First-principles data

compound; case; method; remark; initial-state contribution to the Zn 1s binding energy shift from the average over Zn atoms in the defect-free film [eV]; initial-state zinc 1s core-electron binding energy minus that of the same atom without the defect [eV]
amorphous InGaZnO4; "Zn atom (bonded to 3 O; to 4 O without the defect; 1.62 Å from the defect) at an O vacancy (charge 0; the missing O was bonded to 1 In, 1 Ga and 1 Zn; nearest metals Zn at 1.6 Å, Ga at 1.9 Å, In at 1.9 Å, Ga at 2.6 Å and Ga at 3.0 Å)"; r²SCAN; "not checked against measurements; a learned potential made the glass; with the core hole its sign may differ"; 0.57; 0.82